First-principles data

NaInCr2O8·2H2O in C2/m, No. 12, mobile electrons / HSE06+SOC / Seebeck coefficient at 600 K (doping 1e+18 per cm³): -798 μV/K / Seebeck coefficient at 600 K (doping 1e+19 per cm³): -600 μV/K / Seebeck coefficient at 600 K (doping 1e+20 per cm³): -401 μV/K / Seebeck coefficient at 600 K (doping 1e+21 per cm³): -201 μV/K
Ba2Hf3O8 in C2/m, No. 12, mobile electrons / HSE06+SOC / Seebeck coefficient at 600 K (doping 1e+18 per cm³): -607 μV/K / Seebeck coefficient at 600 K (doping 1e+19 per cm³): -411 μV/K / Seebeck coefficient at 600 K (doping 1e+20 per cm³): -233 μV/K / Seebeck coefficient at 600 K (doping 1e+21 per cm³): -104 μV/K
BaSnGeO5 in C2/c, electrons / r²SCAN+SOC / Seebeck coefficient at 600 K (doping 1e+18 per cm³): -450 μV/K / Seebeck coefficient at 600 K (doping 1e+19 per cm³): -256 μV/K / Seebeck coefficient at 600 K (doping 1e+20 per cm³): -95 μV/K
TiGeTe4 in Cmc21, No. 36, holes / HSE06+SOC / Seebeck coefficient at 600 K (doping 1e+18 per cm³): 498 μV/K / Seebeck coefficient at 600 K (doping 1e+19 per cm³): 342 μV/K / Seebeck coefficient at 600 K (doping 1e+20 per cm³): 183 μV/K / Seebeck coefficient at 600 K (doping 1e+21 per cm³): 65 μV/K
Mg(NO3)2·2H2O in P21/c, No. 14, holes / HSE06+SOC (remark: The holes are so heavy that they may hop rather than move in bands, which the calculation assumes) / Seebeck coefficient at 600 K (doping 1e+18 per cm³): 850 μV/K / Seebeck coefficient at 600 K (doping 1e+19 per cm³): 651 μV/K / Seebeck coefficient at 600 K (doping 1e+20 per cm³): 453 μV/K / Seebeck coefficient at 600 K (doping 1e+21 per cm³): 254 μV/K
SrTiSi2O7 in Cmcm, electrons / HSE06+SOC / Seebeck coefficient at 600 K (doping 1e+18 per cm³): -785 μV/K / Seebeck coefficient at 600 K (doping 1e+19 per cm³): -587 μV/K / Seebeck coefficient at 600 K (doping 1e+20 per cm³): -388 μV/K / Seebeck coefficient at 600 K (doping 1e+21 per cm³): -190 μV/K
Sr3Al2P4 in C2/c, No. 15, mobile electrons / HSE06+SOC / Seebeck coefficient at 600 K (doping 1e+18 per cm³): -582 μV/K / Seebeck coefficient at 600 K (doping 1e+19 per cm³): -387 μV/K / Seebeck coefficient at 600 K (doping 1e+20 per cm³): -213 μV/K / Seebeck coefficient at 600 K (doping 1e+21 per cm³): -100 μV/K
B2 ruthenium monosilicide, mobile electrons / HSE06+SOC / Seebeck coefficient at 600 K (doping 1e+18 per cm³): -13 μV/K / Seebeck coefficient at 600 K (doping 1e+19 per cm³): -13 μV/K / Seebeck coefficient at 600 K (doping 1e+20 per cm³): -13 μV/K / Seebeck coefficient at 600 K (doping 1e+21 per cm³): -6 μV/K